Simulation summary

AgSr₂ [C2/m] by DFT-PBEsol (remark: without LO-TO splitting) -> highest Γ-point phonon frequency 114 cm^-1